{"compound": "NdTi5Sb", "space_group": "I4mm", "method": "r2SCAN", "E_f [eV per atom]": -0.14}
{"compound": "Ti2Ru2Si", "space_group": "P-3m1", "method": "r2SCAN", "ρ [g cm⁻³]": 7.78, "formation energy with respect to competing phases [meV atom⁻¹]": 52, "cohesive energy of the solid [eV per atom]": 6.17, "total DOS at the Fermi energy [per eV per atom]": 0.13}
{"compound": "FeRuPd2", "space_group": "I4/mmm", "method": "r2SCAN", "ρ [g cm⁻³]": 10.74, "formation energy with respect to competing phases [meV atom⁻¹]": 213, "cohesive energy of the solid [eV per atom]": 4.70, "total DOS at the Fermi energy [per eV per atom]": 0.51}
{"compound": "GeTeS", "space_group": "P-4", "method": "r²SCAN+rVV10", "magnetization M [μB per atom]": 0.00}
{"compound": "BiInTe3", "space_group": "R-3m", "method": "r²SCAN+rVV10", "shear elastic modulus [GPa]": 17, "Young's modulus [GPa]": 44}
{"compound": "FeGaAl", "space_group": "I4mm", "system": "double counting: fixed, bands: r2scan, kelvin: 600", "method": "r²SCAN+DMFT at 600 K with a fixed double counting, paramagnetic", "energy gap from paramagnetic DMFT [eV]": 0.0, "largest long-lived local moment along one axis in paramagnetic DMFT [μ_B]": 0.14, "highest DMFT-calculated instantaneous local moment along the quantization axis [μ_B]": 1.66}
{"compound": "Nb2V4InSn", "space_group": "Pmmn", "system": "(010) surface", "method": "r2SCAN", "specific surface energy [J/m^2]": 1.91}
{"compound": "SrSc2SiO6", "space_group": "Pnma", "method": "r2SCAN", "mean atomic volume [Å^3/atom]": 13.4}
{"compound": "LiMn3Te4", "space_group": "Pm-3m", "method": "r2SCAN", "E_f [eV per atom]": -0.59}
{"compound": "SrAcFeReO6", "space_group": "P4/mmm", "method": "r²SCAN+U", "E_f [eV per atom]": -2.61}
{"compound": "BaMnTaO5", "space_group": "P-1", "method": "r²SCAN+U", "mean atomic volume [Å^3/atom]": 13.4}
{"compound": "Sn2VO6", "space_group": "P2_1", "method": "r²SCAN+U+rVV10", "ρ [g cm⁻³]": 6.31, "formation energy with respect to competing phases [meV atom⁻¹]": 19}
{"compound": "GeO2", "space_group": "C2/m", "method": "HSE06", "magnetization M [μB per atom]": 0.00}
{"compound": "LaTiSbS6", "space_group": "Pnma", "method": "r²SCAN+rVV10", "E_f [eV per atom]": -1.24}
{"compound": "K2BaBi3MnFe5O15", "space_group": "P-1", "method": "r2SCAN", "E_f [eV per atom]": -1.75}
{"compound": "Cr3Be3C", "space_group": "Fd-3m", "method": "r2SCAN", "magnetization M [μB per atom]": 0.00}